DFT results

Q: What does DFT-HSE06 give for BaPtS6 (space group P-1)?
A: The atomic volume is 30 Å3/atom.

Task: estimate the SevenNet-0 (machine-learned potential) result for CdHg<sub>2</sub>S<sub>4</sub>Zn (space group I-42m).
Answer: atomic volume 25 Å3/atom